| crystal | symmetry | method | remark | mixing enthalpy with respect to F-43m NaCaP and F-43m NaCaAs [meV atom⁻¹] |
|---|---|---|---|---|
| Na4Ca4AsP3 | P-43m, no. 215 | hybrid DFT (HSE06) | doubtful: it includes the strain energy of another functional's geometry | 1.615 |